{"formula": "adsorbed Ti monomer at a type-B step (triangular microfacet) on Ir(111)", "xc": "transition-state theory on r2SCAN+rVV10", "remark": "this method missed its lab check on barriers; the program warned about an electronic state", "rate constant k(25 °C) per path for terrace hops [s⁻¹]": 680000, "rate constant k(100 °C) per path for terrace hops [s⁻¹]": 1.5e+07, "rate constant k(250 °C) per path for terrace hops [s⁻¹]": 5.2e+08, "rate constant k(400 °C) per path for terrace hops [s⁻¹]": 3.7e+09}
{"formula": "gaseous Se(NHtBu)", "case": "name: (tert-butylamido)selenium", "xc": "ωB97M-V//ωB97X-D3(BJ)", "remark": "not checked against measurements", "IP_ad [eV]": 7.77}
{"formula": "surface reaction HF(a) → F(a) + H(a) over Al-terminated Al3Ti(110) precovered by F at 15.0 per nm²", "case": "1.4 nm² cell", "xc": "optB88-vdW//rev-vdW-DF2", "remark": "the same calculation in rev-vdW-DF2 missed its lab check on clean surfaces' barriers; the surface itself rearranges; the layer rearranges into a higher form than its reference, and a lower one may exist; an adsorbed state may be short-lived; the layer has a lower arrangement that the search missed; the barrier may be too high, as the path starts above the reactants' lowest state; counts from the reactant's rearranged layer; the top may be too high, as its layer is in a higher form than the reactant's; may include a further rebuilding of the surface; a lower path, on which other bonds change too, may exist; the saddle is mainly another motion than the bond's breaking", "reverse barrier referenced to the products adsorbed separately [eV]": 3.30}
{"formula": "hexafluorobutadiene adsorbed on fluorinated bixbyite Y2O3(111), with 3.1 bridging F per nm²", "case": "coverage 0.52 per nm², intact", "xc": "r2SCAN+rVV10", "remark": "at best metastable, as a reacted form is lower in r2SCAN+rVV10", "Bader charge on the adsorbate (net, positive for electron loss) [e]": -0.31, "vacuum level shift upon adsorption [eV]": 0.57}